* monoclinic CoIr$_{2}$PdGe$_{4}$ (cobalt iridium palladium germanide) (space group Pm): BLYP DOS within ~0.4 eV of E$_{F}$ 0.396 states/eV per atom
* hexagonal InB$_{2}$ (indium boride) (space group P6/mmm): DFT-HSE06 elastic constant C$_{33}$ 190.6 GPa, elastic constant C$_{44}$ 15.68 GPa, ν$_{VRH}$ 0.315, longitudinal sound velocity v$_{l}$ (polycrystalline) 5.723 km/s, shear sound speed (polycrystalline) 2.976 km/s, elastic Debye temperature θ$_{D}$ 439.0 K
* La2Ni2SnSiN2 (space group P21/m), 2 + 2 superlattice: DFT-r2SCAN formation energy from the elements -0.98 eV atom⁻¹
* hexagonal LaAgPb intermetallic (space group P6$_{3}$mc): DFT-HSE06 DOS within ~0.4 eV of E$_{F}$ 0.169 states/eV per atom
* monoclinic NbMoAs$_{4}$ (niobium molybdenum arsenide) (space group P2/m), SL with (m, n) = (1, 1): MACE-MPA-0 (machine-learned potential) volume per atom 17.6 Å³ per atom
* cubic HfCu$_{3}$ intermetallic (space group Pm$\bar{3}$m): rMS-RPBEl volume per atom 14.5 Å³ per atom
* Ti$_{2}$PSe$_{2}$, sheet, two monolayers in the same orientation, selenium above titanium: DFT-r2SCAN WF 5.44 eV
* tetragonal MnCoNi$_{2}$ intermetallic (space group P4/mmm): RPA@PBEsol (remark: doubtful: it includes the strain energy of another functional's geometry) formation energy from the elements 0.01 eV atom⁻¹
* tetragonal Ir$_{2}$Co$_{3}$ intermetallic (space group I4/mmm): MGGAC calculated bandgap energy 0.00 eV
* orthorhombic RuB$_{2}$: DFT-PBEsol formation energy from the elements -0.32 eV atom⁻¹
* Sc2AgCu (space group Cmcm): MACE-MPA-0 (machine-learned potential) formation energy from the elements -0.26 eV atom⁻¹
* Y2Pt2NiPdIn2 (space group P3m1), 1 + 1 superlattice: MACE-MPA-0 (machine-learned potential) incompressibility 103 GPa